DFT results

At the rev-vdW-DF2//r2SCAN+rVV10 level, the reaction F(g) → F(surface) on rearranged form of bare C54-TiSi2(001), after adsorbing 15.3 F per nm² (1.57 nm² cell) (remark: not checked against measurements; a rebuilt layer, which a real surface needn't reach) shows a mean reaction energy (from zero up to this coverage) of -5.32 eV. According to DFT-HSE06, the titanium–oxygen complex (Ti_Si–O_i) in 4H-carborundum (4H polytype, charge +1, spin 1/2, on the quasi-cubic site of Si, about Cs symmetry, nucleus: Ti with 1 O at 1.93 Å and 5 C at 1.97 to 2.83 Å, part of the defect, 2.35 Å from the atom with the most spin) (remark: transition-metal guests' couplings missed their lab check; much of the isotropic part may be the PAW potential's error; the orbital term is left out, and may be large) has a principal ⁴⁷Ti hyperfine value (smallest in size) of 7.78 MHz, a principal ⁴⁷Ti hyperfine value (middle in size) of 11.5 MHz, a principal ⁴⁷Ti hyperfine value (largest in size) of 17.1 MHz and a core-polarization part of the isotropic ⁴⁷Ti hyperfine coupling of 6.57 MHz.